{"formula": "NaBiO2 (sodium bismuth oxide)", "sg": "C2/c", "case": "(001) face, thickness t = 9.6 Å", "xc": "PBEsol", "ionization potential [eV]": 4.60}
{"formula": "InGaSe2", "sg": "Cm", "case": "sheet, 3 layers", "xc": "PBE+D3(BJ)", "ionization potential [eV]": 5.35}